Computed values

At the MACE-MPA-0 (machine-learned potential) level, tetragonal molybdenum diboride (MoB2) (space group I41/amd) (remark: without LO-TO splitting) shows a highest zone-center phonon of 769 cm-1. At the DFT-PBEsol level, trigonal GaAlNP (space group P3m1) (remark: without LO-TO splitting) shows a highest zone-center phonon of 662 cm-1. At the DFT (r2SCAN) level, tetragonal Li7O2Cl3 (space group I4/mmm) (same cell size and shape as Li7O2Br3) (remark: without LO-TO splitting) shows a highest zone-center phonon of 583 cm-1. At the Stillinger-Weber (force field) level, orthorhombic ordered HgSe0.6Te0.4 (space group Imm2) (remark: without LO-TO splitting) shows a highest zone-center phonon of 210 cm-1. According to PET-MAD-S 1.6 (machine-learned potential), monoclinic AlIn3NP3 (space group Cm) (remark: without LO-TO splitting) has a highest zone-center phonon of 644 cm-1. According to DFT-PBEsol, orthorhombic intermetallic TiVW2 (space group Cmmm) (remark: without LO-TO splitting) has a highest zone-center phonon of 257 cm-1. At the hybrid DFT (HSE06) level, trigonal SrCuO6I (space group P312) (ε_[1-100] = +1.5%, uniaxial) (remark: without LO-TO splitting) shows a highest zone-center phonon of 732 cm-1. At the rVV10 level, AgC2N3 (space group Cmcm) (remark: doubtful: it relaxed to a cell whose proportions differ from the given one's by over 8%; without LO-TO splitting) shows a highest zone-center phonon of 2323 cm-1. At the DFT-PBEsol level, orthorhombic ordered Ge0.2Si0.8C (space group Imm2) (remark: without LO-TO splitting) shows a highest zone-center phonon of 878 cm-1. At the optPBE-vdW level, orthorhombic carbon subsulfide (C3S2) (space group Cmce) (under 0.5 GPa) (remark: without LO-TO splitting) shows a highest zone-center phonon of 2138 cm-1. At the r2SCAN+D3(BJ) level, monoclinic Se2F (space group C2/m) (remark: without LO-TO splitting) shows a highest zone-center phonon of 328 cm-1. According to PET-OMat-S (machine-learned potential), MgYPt4 (space group F-43m) (on the lattice of MgYNi4) (remark: without LO-TO splitting) has a highest zone-center phonon of 396 cm-1. At the EAM (force field) level, L12 NiAu3 (remark: without LO-TO splitting) shows a highest zone-center phonon of 156 cm-1. According to DFT (r2SCAN), ilmenite-type MnNiO3 (space group R-3) ((0001) in-plane biaxial strain of -2%) (remark: without LO-TO splitting) has a highest zone-center phonon of 685 cm-1. At the SevenNet-0 (machine-learned potential) level, tetragonal HfGeN2O (space group I4mm) (remark: without LO-TO splitting) shows a highest zone-center phonon of 833 cm-1. At the hybrid DFT (HSE06) level, rhombohedral CuGePS (space group R3m) (remark: without LO-TO splitting) shows a highest zone-center phonon of 426 cm-1. At the r2SCAN+rVV10 level, trigonal SrPbZn2O2S2 (space group P3m1) (remark: without LO-TO splitting) shows a highest zone-center phonon of 595 cm-1. According to PET-OMat-S (machine-learned potential), MgYScPt2 (space group I-4m2) (remark: without LO-TO splitting) has a highest zone-center phonon of 334 cm-1. At the GFN1-xTB (tight binding) level, trigonal Ga4P2AsSb (space group P3m1) (remark: without LO-TO splitting) shows a highest zone-center phonon of 333 cm-1. According to DFT-PBEsol, monoclinic Li3BrICl (space group Cc) ((100) in-plane biaxial strain of -1.5%) (remark: without LO-TO splitting) has a highest zone-center phonon of 379 cm-1. According to DFT-PBEsol, Pb3Mg3Se5Te (space group P3m1) (remark: without LO-TO splitting) has a highest zone-center phonon of 289 cm-1. According to DFT (r2SCAN), rhombohedral Cd2InGa3O8 (cadmium indium gallium oxide) (space group R-3m) (remark: without LO-TO splitting) has a highest zone-center phonon of 682 cm-1. At the DFT-PBEsol level, NaBrF2 (space group P63/mmc) (at 16 GPa) (remark: without LO-TO splitting) shows a highest zone-center phonon of 615 cm-1. At the DFT-PBEsol level, Cs2HgGeSe4 (space group I-42m) (-3.6% uniaxial strain along [110]) (remark: without LO-TO splitting) shows a highest zone-center phonon of 264 cm-1.